* Rb4PuO5 (space group I4, No. 79): r2SCAN+U field gradient Vzz (Rb) -7.24 ×10²¹ V/m², field gradient's asymmetry (Rb) 0.68, quadrupole coupling size (Rb) 23.4 MHz, highest NQR line (Rb) 12.6 MHz
* CsFe2Se3 (space group Cmcm): r2SCAN+rVV10 field gradient Vzz (Cs) -1.48 ×10²¹ V/m², field gradient's asymmetry (Cs) 0.95, quadrupole coupling size (Cs) 0.123 MHz, highest NQR line (Cs) 0.024 MHz, field gradient Vzz (Fe) 3.42 ×10²¹ V/m², field gradient's asymmetry (Fe) 0.71
* NiGe64 (space group R-3m, No. 166): r2SCAN field gradient Vzz (Ni) 2.11 ×10²¹ V/m², field gradient's asymmetry (Ni) 0.00, quadrupole coupling size (Ni) 8.27 MHz, highest NQR line (Ni) 4.13 MHz
* MnCoP6 (space group C2/m): r2SCAN field gradient Vzz (Mn) 3.83 ×10²¹ V/m², field gradient's asymmetry (Mn) 0.33, quadrupole coupling size (Mn) 30.5 MHz, highest NQR line (Mn) 8.97 MHz, field gradient Vzz (Co) -2.23 ×10²¹ V/m², field gradient's asymmetry (Co) 0.17
* CaMgAg4 (space group F-43m, No. 216): r2SCAN field gradient Vzz (Ca) 0.00 ×10²¹ V/m², field gradient Vzz (Mg) 0.00 ×10²¹ V/m², field gradient Vzz (Ag) -8.07 ×10²¹ V/m², field gradient's asymmetry (Ag) 0.00
* Cs2Nb3O5Cl7 (space group C2/c, No. 15): r2SCAN+rVV10 field gradient Vzz (Cs) -3.98 ×10²¹ V/m², field gradient's asymmetry (Cs) 0.95, quadrupole coupling size (Cs) 0.330 MHz, highest NQR line (Cs) 0.064 MHz
* HfCo4Cu (space group F-43m, No. 216): r2SCAN field gradient Vzz (Hf) 0.00 ×10²¹ V/m², field gradient Vzz (Co) -3.75 ×10²¹ V/m², field gradient's asymmetry (Co) 0.00, quadrupole coupling size (Co) 38.0 MHz, highest NQR line (Co) 8.15 MHz, field gradient Vzz (Cu) 0.00 ×10²¹ V/m²
* La2Cu2I (space group P-6m2, No. 187): r2SCAN+rVV10 field gradient Vzz (La) -0.17 ×10²¹ V/m², field gradient's asymmetry (La) 0.00, quadrupole coupling size (La) 0.840 MHz, highest NQR line (La) 0.180 MHz, field gradient Vzz (I) 8.17 ×10²¹ V/m², field gradient's asymmetry (I) 0.00
* EuMgGa3 (space group I-4m2): r2SCAN field gradient Vzz (Eu) 6.76 ×10²¹ V/m², field gradient's asymmetry (Eu) 0.00, quadrupole coupling size (Eu) 148 MHz, highest NQR line (Eu) 44.3 MHz, field gradient Vzz (Mg) -1.41 ×10²¹ V/m², field gradient's asymmetry (Mg) 0.00
* La2RuInC (space group P4/mmm): r2SCAN field gradient Vzz (C) -3.82 ×10²¹ V/m², field gradient's asymmetry (C) 0.00
* BaF3 (space group P21/m): r2SCAN field gradient Vzz (Ba) 5.78 ×10²¹ V/m², field gradient's asymmetry (Ba) 0.03, quadrupole coupling size (Ba) 33.0 MHz, highest NQR line (Ba) 16.5 MHz
* magnesium chloride bromide (space group C2/m, No. 12): r2SCAN+rVV10 field gradient Vzz (Mg) 0.199 ×10²¹ V/m², field gradient's asymmetry (Mg) 0.17, quadrupole coupling size (Mg) 0.957 MHz, highest NQR line (Mg) 0.286 MHz, field gradient Vzz (Br) -2.17 ×10²¹ V/m², field gradient's asymmetry (Br) 0.95
* Ca4N2Te (space group Cmcm, No. 63): r2SCAN field gradient Vzz (N) -1.30 ×10²¹ V/m², field gradient's asymmetry (N) 0.01, quadrupole coupling size (N) 0.640 MHz, highest NQR line (N) 0.482 MHz, field gradient Vzz (Te) -15.1 ×10²¹ V/m², field gradient's asymmetry (Te) 0.21
* SrAgIn11 (space group C2/m, No. 12): r2SCAN field gradient Vzz (Sr) 3.43 ×10²¹ V/m², field gradient's asymmetry (Sr) 0.18, quadrupole coupling size (Sr) 25.3 MHz, highest NQR line (Sr) 4.21 MHz, field gradient Vzz (Ag) 1.76 ×10²¹ V/m², field gradient's asymmetry (Ag) 0.08
* NiRhIr (space group I4mm, No. 107): r2SCAN field gradient Vzz (Ni) 2.81 ×10²¹ V/m², field gradient's asymmetry (Ni) 0.00, quadrupole coupling size (Ni) 11.0 MHz, highest NQR line (Ni) 5.51 MHz
* Hf2GeSb (space group P6_3/mmc, No. 194): r2SCAN field gradient Vzz (Hf) -7.24 ×10²¹ V/m², field gradient's asymmetry (Hf) 0.00, quadrupole coupling size (Hf) 590 MHz, highest NQR line (Hf) 126 MHz, field gradient Vzz (Ge) 2.22 ×10²¹ V/m², field gradient's asymmetry (Ge) 0.00
* Ca2Au9Zn3 (space group C222): r2SCAN field gradient Vzz (Ca) 0.51 ×10²¹ V/m², field gradient's asymmetry (Ca) 0.07, quadrupole coupling size (Ca) 0.504 MHz, highest NQR line (Ca) 0.108 MHz
* Hf2ZrN (space group Cmmm, No. 65): r2SCAN field gradient Vzz (Hf) 29.4 ×10²¹ V/m², field gradient's asymmetry (Hf) 0.26, quadrupole coupling size (Hf) 2397 MHz, highest NQR line (Hf) 510 MHz, field gradient Vzz (Zr) -4.42 ×10²¹ V/m², field gradient's asymmetry (Zr) 0.08
* HfTa4Mo (space group C2/m, No. 12): r2SCAN field gradient Vzz (Hf) -4.99 ×10²¹ V/m², field gradient's asymmetry (Hf) 0.15, quadrupole coupling size (Hf) 407 MHz, highest NQR line (Hf) 87.0 MHz, field gradient Vzz (Mo) 3.35 ×10²¹ V/m², field gradient's asymmetry (Mo) 0.13
* La2Pd3InSn4 (space group P-4m2, No. 115): r2SCAN field gradient Vzz (La) 6.64 ×10²¹ V/m², field gradient's asymmetry (La) 0.37, quadrupole coupling size (La) 33.1 MHz, highest NQR line (La) 6.99 MHz, field gradient Vzz (In) -6.51 ×10²¹ V/m², field gradient's asymmetry (In) 0.00
* Ba2CoB6O12 (space group R-3, No. 148): r2SCAN+U field gradient Vzz (Ba) 6.86 ×10²¹ V/m², field gradient's asymmetry (Ba) 0.02, quadrupole coupling size (Ba) 39.2 MHz, highest NQR line (Ba) 19.6 MHz, field gradient Vzz (Co) 9.01 ×10²¹ V/m², field gradient's asymmetry (Co) 0.45
* Sc2MgAu2 (space group P4/mbm, No. 127): r2SCAN field gradient Vzz (Sc) 2.66 ×10²¹ V/m², field gradient's asymmetry (Sc) 0.15, quadrupole coupling size (Sc) 14.2 MHz, highest NQR line (Sc) 3.03 MHz, field gradient Vzz (Mg) 1.97 ×10²¹ V/m², field gradient's asymmetry (Mg) 0.00
* RhGeTe4 (space group C2/m): r2SCAN+rVV10 field gradient Vzz (Rh) 2.74 ×10²¹ V/m², field gradient's asymmetry (Rh) 0.09, field gradient Vzz (Ge) -3.67 ×10²¹ V/m², field gradient's asymmetry (Ge) 0.68, quadrupole coupling size (Ge) 17.4 MHz, highest NQR line (Ge) 2.78 MHz
* BaP (space group Pbca): r2SCAN+rVV10 field gradient Vzz (Ba) 9.05 ×10²¹ V/m², field gradient's asymmetry (Ba) 0.22, quadrupole coupling size (Ba) 51.7 MHz, highest NQR line (Ba) 26.0 MHz, field gradient Vzz (P) 9.47 ×10²¹ V/m², field gradient's asymmetry (P) 0.18
* Na2CuNiF6 (space group P2_1/c, No. 14): r2SCAN+U field gradient Vzz (Na) 0.69 ×10²¹ V/m², field gradient's asymmetry (Na) 0.85, quadrupole coupling size (Na) 1.73 MHz, highest NQR line (Na) 0.963 MHz, field gradient Vzz (Cu) -26.1 ×10²¹ V/m², field gradient's asymmetry (Cu) 0.19
* Sr2CuO2I2 (space group I4/mmm): r2SCAN+U+rVV10 field gradient Vzz (Sr) 0.63 ×10²¹ V/m², field gradient's asymmetry (Sr) 0.00, quadrupole coupling size (Sr) 4.65 MHz, highest NQR line (Sr) 0.775 MHz, field gradient Vzz (Cu) -10.5 ×10²¹ V/m², field gradient's asymmetry (Cu) 0.00
* bismuth zinc titanate (space group P4mm, No. 99): r2SCAN+rVV10 field gradient Vzz (Zn) -1.62 ×10²¹ V/m², field gradient's asymmetry (Zn) 0.00, quadrupole coupling size (Zn) 4.77 MHz, highest NQR line (Zn) 1.43 MHz, field gradient Vzz (Ti) -1.10 ×10²¹ V/m², field gradient's asymmetry (Ti) 0.00
* Nb4FeP (space group P4/mcc): r2SCAN field gradient Vzz (P) 7.67 ×10²¹ V/m², field gradient's asymmetry (P) 0.00
* Cs8HI4Br3 (space group R-3m, No. 166): r2SCAN+rVV10 field gradient Vzz (H) -0.006 ×10²¹ V/m², field gradient's asymmetry (H) 0.00, quadrupole coupling size (H) 0.0004 MHz, highest NQR line (H) 0.0003 MHz, field gradient Vzz (Br) -1.12 ×10²¹ V/m², field gradient's asymmetry (Br) 0.67
* Sc4ZnSnO (space group Cmcm): r2SCAN field gradient Vzz (O) 3.23 ×10²¹ V/m², field gradient's asymmetry (O) 0.01, quadrupole coupling size (O) 2.00 MHz, highest NQR line (O) 0.600 MHz
* Hf3FeAl12 (space group P4/mmm): r2SCAN field gradient Vzz (Fe) 5.19 ×10²¹ V/m², field gradient's asymmetry (Fe) 0.20
* TaNiRhPt (space group I-4m2): r2SCAN field gradient Vzz (Ta) -10.2 ×10²¹ V/m², field gradient's asymmetry (Ta) 0.00, quadrupole coupling size (Ta) 779 MHz, highest NQR line (Ta) 167 MHz, field gradient Vzz (Ni) -5.01 ×10²¹ V/m², field gradient's asymmetry (Ni) 0.00